First-principles data

Neutral Fe on the Ti site (FeTi) in Ti3FeAl3Si2 (P31m) (cell size N_atoms = 27) was studied in DFT (r2SCAN), where its spin polarization near the Fermi level equals -14.55 % and its maximum spin magnetic moment on a single atom equals 2.747 μB. Co substituting for Cr (site 2 of 2) in SrYCr2O8 (I-4m2) (1 in 6) was studied in DFT (r2SCAN), where its D(E) averaged from about 0.4 eV below to about 0.4 eV above E_F equals 0.346 states/eV per atom, its spin polarization near the Fermi level equals 47.50 %, its total spin moment m_s of the cell equals 5.957 μB and its maximum spin magnetic moment on a single atom equals 3.069 μB. Neutral Co on the Nb site (CoNb) in NbCo4Cu (F-43m) (vs. pure elements, 24 atoms/cell) was studied in hybrid DFT (HSE06) (remark: doubtful: it includes the strain energy of another functional's geometry), where its E_form equals -0.11 eV. Within hybrid DFT (HSE06), MgGaAlO4 (Cm) is found to have a computed widest band gap in the vicinity of the Fermi level of 5.415 eV and a computed gap between the highest occupied and lowest unoccupied levels of 5.415 eV. Within r²SCAN+SOC, the Y6AlSb2(10-10) surface (P-62m) (21.2 Å slab) is found to have a WF of 3.10 eV. Within PBEsol+SOC, a neutral missing Ga atom (VGa) (site 1 of 4) in Ga4Al2N5P (Cm) (cell size N_atoms = 36) (remark: doubtful) is found to have a total spin moment m_s of the cell of 1 μB. Within SOGGA, a neutral missing Ta atom (VTa) in TaNbW2 (Pmmm) (cell size N_atoms = 32) is found to have a D(E) averaged from about 0.4 eV below to about 0.4 eV above E_F of 0.741 states/eV per atom. Within hybrid DFT (HSE06), a B-on-C substitution (BC) in CsC2O2 (C2/m) (1/16 substitution) (remark: doubtful: it relaxed to a cell whose proportions differ from the given one's by over 8%) is found to have a substitution energy E_sub of -0.16 eV. The (110) surface of KAuC2 (P4/mmm) (6.0 Å film) was studied in optB88-vdW, where its E_vac − E_CBM equals 2.90 eV. the PbSn4S5(100) surface (I4) (9.1 Å slab) was studied in AM05, where its valence band maximum below the vacuum level equals 4.55 eV. Neutral Cu on the Ga site (CuGa) (site 3 of 3) in Ca2Ni3CuGa4 (P-4m2) (vs. pure elements, 30 atoms/cell) was studied in r²SCAN+rVV10, where its E_form equals 1.17 eV. Li substituting for Na (site 1 of 2) in KNa2LaCl6 (R3) (1 in 6) was studied in BLYP (remark: doubtful: it includes the strain energy of another functional's geometry), where its substitution energy E_sub equals 0.14 eV. Within DFT-PBEsol, SrCo2Zn3 (P6/mmm) is found to have a computed gap between the highest occupied and lowest unoccupied levels of 0.000 eV. Within vdW-DF3-opt2, the (11-20) surface of Ti4SnC2Se (P-6m2) (8.0 Å film) (remark: doubtful: it includes the strain energy of another functional's geometry) is found to have a surface formation energy of 2.22 J/m2. SrLaAg2Ge2 (P-3m1) was studied in EV93, where its D(E) averaged from about 0.2 eV below to about 0.2 eV above E_F equals 0.579 states/eV per atom. Within r²SCAN+D3(BJ), ZrSnS3Se (Cm) is found to have a volume per atom of 24.0 A^3/atom.